DFT results

| crystal | symmetry | theory | calculated direct gap Eg,dir [eV] |
|---|---|---|---|
| CsSbSe2 | P2/c | HSE06@PBE | 2.174 |